Computed values

According to r2SCAN+rVV10, a surface Ni atom (bonded to 6 Al and 4 Ni, and to Ti of the adsorbate; 0.1 Å below the adsorbate-free surface's top heavy atom) beside intact adsorbed TiBr4 on clean NiAl(110) (coverage 1.08 per nm²) has a d_min(Ni–Al) of 2.44 Å, a largest bond length d(Ni–Al) of 2.51 Å, a smallest bond length d(Ni–Ni) of 2.79 Å, a longest Ni–Ni bond of 2.89 Å and an interatomic distance of the Ni-Ti bond (substrate to adsorbate) of 2.26 Å.